At the LDA level, a sheet of SnGePI shows an average two-dimensional elastic modulus E2D of 66.58 N/m.